Q: What does HSE06 (partly with r2SCAN force constants) + T-matrix and Boltzmann transport give for Ti on C's site in 3C-SiC (F-43m) (charge +1, 1 unpaired electron, Ti relaxed off the site, like an interstitial beside a vacancy, no free-carrier scattering, 1e20 defects/cm³) (remark: the same calculation in r2SCAN missed its lab check on dopants that give free carriers; leaves out scattering by the defect's spin or reorientation; may not be converged in the phonon mesh; from a small supercell, whose images affect the defect strongly)?
A: The lattice thermal conductivity at 300 K (with only the defect's mass change) is 316 W/(m K).

Q: What does PBEsol (partly with r2SCAN force constants) + T-matrix and Boltzmann transport give for K<sub>Si</sub> in beta-N<sub>4</sub>Si<sub>3</sub> (charge -3, K relaxed off the site, like an interstitial beside a vacancy, no free-carrier scattering, 1e20 defects/cm³) (remark: the same calculation in r2SCAN missed its lab check on dopants that give free carriers; the defect's scattering is probably a little low; this method makes the pure crystal's conductivity far too high; rough, as a distortion around the defect is nearly unstable)?
A: The lattice thermal conductivity at 300 K (perpendicular to c) is 51.8 W/(m K) and the lattice thermal conductivity at 300 K (along c) is 86.3 W/(m K).

Task: estimate the r2SCAN + T-matrix and Boltzmann transport result for Ge<sub>Al</sub> in AlSb (charge -1, Ge relaxed off the site, like an interstitial beside a vacancy, no free-carrier scattering) (remark: this method missed its lab check on dopants that give free carriers; the defect's scattering is probably a little low).
Answer: lattice thermal conductivity at 300 K (1e17 defects/cm³) 62.4 W/(m K), lattice thermal conductivity at 300 K (1e18 defects/cm³) 59.1 W/(m K), lattice thermal conductivity at 300 K (1e19 defects/cm³) 42.4 W/(m K), lattice thermal conductivity at 300 K (1e20 defects/cm³) 18.2 W/(m K) and lattice thermal conductivity at 300 K (1e21 defects/cm³) 6.59 W/(m K)

Task: estimate the HSE06 (partly with r2SCAN force constants) + T-matrix and Boltzmann transport result for Co on B's site in BN (F-43m) (neutral, 2 unpaired electrons, 1e20 defects/cm³) (remark: the same calculation in r2SCAN missed its lab check; leaves out scattering by the defect's spin or reorientation; rough, as its electronic state depends on the k-points; the force constants are rough).
Answer: lattice thermal conductivity at 300 K (with only the defect's mass change) 400 W/(m K) and lattice thermal conductivity at 300 K (with only the defect's force-constant change) 320 W/(m K)